Simulation summary

formula  space group  system  functional  remark  result
SnSr4Te5  I4/mmm, No. 139  valence-band holes  r2SCAN with spin–orbit coupling  The undoped crystal's own electrons and holes change the coefficient by 10 μV/K or more up to 10¹⁸ per cm³ at 900 K, and the second set's often at heavier doping and lower temperature too. Those values hang on the gap, and on giving electrons and holes the same relaxation time. r2SCAN usually makes a gap too narrow. HSE06 gives these bands a gap of 1.08 eV  900 K Seebeck coefficient when doped to 1e+18 carriers per cubic centimeter 477 μV K⁻¹; 900 K Seebeck coefficient when doped to 1e+19 carriers per cubic centimeter 331 μV K⁻¹; 900 K Seebeck coefficient when doped to 1e+20 carriers per cubic centimeter 164 μV K⁻¹; 900 K Seebeck coefficient when doped to 1e+21 carriers per cubic centimeter 69 μV K⁻¹
AgLaSeS  R-3m, No. 166  valence-band holes  HSE06 with spin–orbit coupling  -  900 K Seebeck coefficient when doped to 1e+18 carriers per cubic centimeter 777 μV K⁻¹; 900 K Seebeck coefficient when doped to 1e+19 carriers per cubic centimeter 579 μV K⁻¹; 900 K Seebeck coefficient when doped to 1e+20 carriers per cubic centimeter 381 μV K⁻¹; 900 K Seebeck coefficient when doped to 1e+21 carriers per cubic centimeter 190 μV K⁻¹
VTaO5  Pnma, No. 62  valence-band holes  r2SCAN with spin–orbit coupling  -  900 K Seebeck coefficient when doped to 1e+18 carriers per cubic centimeter 783 μV K⁻¹; 900 K Seebeck coefficient when doped to 1e+19 carriers per cubic centimeter 584 μV K⁻¹; 900 K Seebeck coefficient when doped to 1e+20 carriers per cubic centimeter 386 μV K⁻¹; 900 K Seebeck coefficient when doped to 1e+21 carriers per cubic centimeter 188 μV K⁻¹
KC3O5N4H  P-1, No. 2  conduction electrons  r2SCAN with spin–orbit coupling  The electrons are so heavy that they may hop rather than move in bands, which the calculation assumes  900 K Seebeck coefficient when doped to 1e+18 carriers per cubic centimeter -793 μV K⁻¹; 900 K Seebeck coefficient when doped to 1e+19 carriers per cubic centimeter -595 μV K⁻¹; 900 K Seebeck coefficient when doped to 1e+20 carriers per cubic centimeter -396 μV K⁻¹; 900 K Seebeck coefficient when doped to 1e+21 carriers per cubic centimeter -191 μV K⁻¹
CdGaAsS  R3m  holes  HSE06 with spin–orbit coupling  -  900 K Seebeck coefficient when doped to 1e+18 carriers per cubic centimeter 599 μV K⁻¹; 900 K Seebeck coefficient when doped to 1e+19 carriers per cubic centimeter 404 μV K⁻¹; 900 K Seebeck coefficient when doped to 1e+20 carriers per cubic centimeter 228 μV K⁻¹; 900 K Seebeck coefficient when doped to 1e+21 carriers per cubic centimeter 92 μV K⁻¹
Ga2ZnTe4  P-42m, No. 111  conduction electrons  r2SCAN with spin–orbit coupling  The undoped crystal's own electrons and holes change the coefficient by 10 μV/K or more up to 10¹⁸ per cm³ at 900 K, and the second set's often at heavier doping and lower temperature too. Those values hang on the gap, and on giving electrons and holes the same relaxation time. r2SCAN usually makes a gap too narrow. HSE06 gives these bands a gap of 1.08 eV  900 K Seebeck coefficient when doped to 1e+18 carriers per cubic centimeter -453 μV K⁻¹; 900 K Seebeck coefficient when doped to 1e+19 carriers per cubic centimeter -377 μV K⁻¹; 900 K Seebeck coefficient when doped to 1e+20 carriers per cubic centimeter -197 μV K⁻¹; 900 K Seebeck coefficient when doped to 1e+21 carriers per cubic centimeter -73 μV K⁻¹
Ti3Sc4O12  P1, No. 1  valence-band holes  HSE06 with spin–orbit coupling  -  900 K Seebeck coefficient when doped to 1e+18 carriers per cubic centimeter 825 μV K⁻¹; 900 K Seebeck coefficient when doped to 1e+19 carriers per cubic centimeter 626 μV K⁻¹; 900 K Seebeck coefficient when doped to 1e+20 carriers per cubic centimeter 428 μV K⁻¹; 900 K Seebeck coefficient when doped to 1e+21 carriers per cubic centimeter 230 μV K⁻¹
Sr3Sn2O7  I4/mmm  holes  HSE06 with spin–orbit coupling  -  900 K Seebeck coefficient when doped to 1e+18 carriers per cubic centimeter 808 μV K⁻¹; 900 K Seebeck coefficient when doped to 1e+19 carriers per cubic centimeter 610 μV K⁻¹; 900 K Seebeck coefficient when doped to 1e+20 carriers per cubic centimeter 413 μV K⁻¹; 900 K Seebeck coefficient when doped to 1e+21 carriers per cubic centimeter 228 μV K⁻¹
Au2SrP4  Fddd, No. 70  valence-band holes  HSE06 with spin–orbit coupling  -  900 K Seebeck coefficient when doped to 1e+18 carriers per cubic centimeter 101 μV K⁻¹; 900 K Seebeck coefficient when doped to 1e+19 carriers per cubic centimeter 228 μV K⁻¹; 900 K Seebeck coefficient when doped to 1e+20 carriers per cubic centimeter 217 μV K⁻¹; 900 K Seebeck coefficient when doped to 1e+21 carriers per cubic centimeter 51 μV K⁻¹
brannerite-type V2MgO6  C2/m, No. 12  valence-band holes  r2SCAN with spin–orbit coupling  -  900 K Seebeck coefficient when doped to 1e+18 carriers per cubic centimeter 835 μV K⁻¹; 900 K Seebeck coefficient when doped to 1e+19 carriers per cubic centimeter 637 μV K⁻¹; 900 K Seebeck coefficient when doped to 1e+20 carriers per cubic centimeter 439 μV K⁻¹; 900 K Seebeck coefficient when doped to 1e+21 carriers per cubic centimeter 242 μV K⁻¹
HgCu2GeTeSe3  Cm, No. 8  conduction electrons  r2SCAN with spin–orbit coupling  The undoped crystal's own electrons and holes change the coefficient by 10 μV/K or more up to 10¹⁹ per cm³ at 300 K, up to 10¹⁹ at 600 K and up to 10²⁰ at 900 K, and the second set's often at heavier doping and lower temperature too. Those values hang on the overlap, and on giving electrons and holes the same relaxation time. r2SCAN can close a real gap. HSE06 gives these bands a gap of 0.38 eV  900 K Seebeck coefficient when doped to 1e+18 carriers per cubic centimeter -55 μV K⁻¹; 900 K Seebeck coefficient when doped to 1e+19 carriers per cubic centimeter -67 μV K⁻¹; 900 K Seebeck coefficient when doped to 1e+20 carriers per cubic centimeter -110 μV K⁻¹
orthorhombic Ca2Si  -  conduction electrons  r2SCAN with spin–orbit coupling  The undoped crystal's own electrons and holes change the coefficient by 10 μV/K or more up to 10¹⁸ per cm³ at 600 K and up to 10¹⁹ at 900 K, and the second set's often at heavier doping and lower temperature too. Those values hang on the gap, and on giving electrons and holes the same relaxation time. r2SCAN usually makes a gap too narrow. HSE06 gives these bands a gap of 0.71 eV  900 K Seebeck coefficient when doped to 1e+18 carriers per cubic centimeter -232 μV K⁻¹; 900 K Seebeck coefficient when doped to 1e+19 carriers per cubic centimeter -356 μV K⁻¹; 900 K Seebeck coefficient when doped to 1e+20 carriers per cubic centimeter -224 μV K⁻¹; 900 K Seebeck coefficient when doped to 1e+21 carriers per cubic centimeter -106 μV K⁻¹
Mg2Sn2AsP3  C2  holes  r2SCAN with spin–orbit coupling  -  900 K Seebeck coefficient when doped to 1e+18 carriers per cubic centimeter 713 μV K⁻¹; 900 K Seebeck coefficient when doped to 1e+19 carriers per cubic centimeter 515 μV K⁻¹; 900 K Seebeck coefficient when doped to 1e+20 carriers per cubic centimeter 322 μV K⁻¹; 900 K Seebeck coefficient when doped to 1e+21 carriers per cubic centimeter 150 μV K⁻¹
GeS2  P42/nmc, No. 137  valence-band holes  HSE06 with spin–orbit coupling  -  900 K Seebeck coefficient when doped to 1e+18 carriers per cubic centimeter 796 μV K⁻¹; 900 K Seebeck coefficient when doped to 1e+19 carriers per cubic centimeter 598 μV K⁻¹; 900 K Seebeck coefficient when doped to 1e+20 carriers per cubic centimeter 400 μV K⁻¹; 900 K Seebeck coefficient when doped to 1e+21 carriers per cubic centimeter 203 μV K⁻¹
α-LiAlO2  R-3m  holes  HSE06 with spin–orbit coupling  -  900 K Seebeck coefficient when doped to 1e+18 carriers per cubic centimeter 858 μV K⁻¹; 900 K Seebeck coefficient when doped to 1e+19 carriers per cubic centimeter 660 μV K⁻¹; 900 K Seebeck coefficient when doped to 1e+20 carriers per cubic centimeter 462 μV K⁻¹; 900 K Seebeck coefficient when doped to 1e+21 carriers per cubic centimeter 269 μV K⁻¹
ErRbS2  R-3m, No. 166  conduction electrons  HSE06  -  900 K Seebeck coefficient when doped to 1e+18 carriers per cubic centimeter -670 μV K⁻¹; 900 K Seebeck coefficient when doped to 1e+19 carriers per cubic centimeter -472 μV K⁻¹; 900 K Seebeck coefficient when doped to 1e+20 carriers per cubic centimeter -277 μV K⁻¹; 900 K Seebeck coefficient when doped to 1e+21 carriers per cubic centimeter -111 μV K⁻¹
Si2Se  Cmcm, No. 63  conduction electrons  HSE06 with spin–orbit coupling  -  900 K Seebeck coefficient when doped to 1e+18 carriers per cubic centimeter -107 μV K⁻¹; 900 K Seebeck coefficient when doped to 1e+19 carriers per cubic centimeter -311 μV K⁻¹; 900 K Seebeck coefficient when doped to 1e+20 carriers per cubic centimeter -171 μV K⁻¹; 900 K Seebeck coefficient when doped to 1e+21 carriers per cubic centimeter -79 μV K⁻¹
Sc2VO4(AsO4)  I-4m2  holes  r2SCAN with spin–orbit coupling  -  900 K Seebeck coefficient when doped to 1e+18 carriers per cubic centimeter 846 μV K⁻¹; 900 K Seebeck coefficient when doped to 1e+19 carriers per cubic centimeter 648 μV K⁻¹; 900 K Seebeck coefficient when doped to 1e+20 carriers per cubic centimeter 451 μV K⁻¹; 900 K Seebeck coefficient when doped to 1e+21 carriers per cubic centimeter 260 μV K⁻¹
CsBO2  R-3c  electrons  r2SCAN with spin–orbit coupling  -  900 K Seebeck coefficient when doped to 1e+18 carriers per cubic centimeter -557 μV K⁻¹; 900 K Seebeck coefficient when doped to 1e+19 carriers per cubic centimeter -360 μV K⁻¹; 900 K Seebeck coefficient when doped to 1e+20 carriers per cubic centimeter -175 μV K⁻¹
AlHo3C  Pm-3m, No. 221  valence-band holes  HSE06  -  900 K Seebeck coefficient when doped to 1e+18 carriers per cubic centimeter -24 μV K⁻¹; 900 K Seebeck coefficient when doped to 1e+19 carriers per cubic centimeter -23 μV K⁻¹; 900 K Seebeck coefficient when doped to 1e+20 carriers per cubic centimeter -8 μV K⁻¹; 900 K Seebeck coefficient when doped to 1e+21 carriers per cubic centimeter 89 μV K⁻¹
TiBaN2  P4/nmm, No. 129  valence-band holes  r2SCAN with spin–orbit coupling  The undoped crystal's own electrons and holes change the coefficient by 10 μV/K or more up to 10¹⁸ per cm³ at 900 K, and the second set's often at heavier doping and lower temperature too. Those values hang on the gap, and on giving electrons and holes the same relaxation time. r2SCAN usually makes a gap too narrow. HSE06 gives these bands a gap of 1.74 eV  900 K Seebeck coefficient when doped to 1e+18 carriers per cubic centimeter 334 μV K⁻¹; 900 K Seebeck coefficient when doped to 1e+19 carriers per cubic centimeter 569 μV K⁻¹; 900 K Seebeck coefficient when doped to 1e+20 carriers per cubic centimeter 379 μV K⁻¹; 900 K Seebeck coefficient when doped to 1e+21 carriers per cubic centimeter 185 μV K⁻¹
novgorodovaite (Ca2(C2O4)Cl2·2H2O)  -  conduction electrons  r2SCAN with spin–orbit coupling  -  900 K Seebeck coefficient when doped to 1e+18 carriers per cubic centimeter -774 μV K⁻¹; 900 K Seebeck coefficient when doped to 1e+19 carriers per cubic centimeter -576 μV K⁻¹; 900 K Seebeck coefficient when doped to 1e+20 carriers per cubic centimeter -377 μV K⁻¹; 900 K Seebeck coefficient when doped to 1e+21 carriers per cubic centimeter -175 μV K⁻¹
rock-salt SrSe  Fm-3m  electrons  r2SCAN with spin–orbit coupling  -  900 K Seebeck coefficient when doped to 1e+18 carriers per cubic centimeter -634 μV K⁻¹; 900 K Seebeck coefficient when doped to 1e+19 carriers per cubic centimeter -436 μV K⁻¹; 900 K Seebeck coefficient when doped to 1e+20 carriers per cubic centimeter -243 μV K⁻¹; 900 K Seebeck coefficient when doped to 1e+21 carriers per cubic centimeter -86 μV K⁻¹
β-Tm2Si2O7  -  valence-band holes  r2SCAN with spin–orbit coupling  -  900 K Seebeck coefficient when doped to 1e+18 carriers per cubic centimeter 848 μV K⁻¹; 900 K Seebeck coefficient when doped to 1e+19 carriers per cubic centimeter 650 μV K⁻¹; 900 K Seebeck coefficient when doped to 1e+20 carriers per cubic centimeter 452 μV K⁻¹; 900 K Seebeck coefficient when doped to 1e+21 carriers per cubic centimeter 257 μV K⁻¹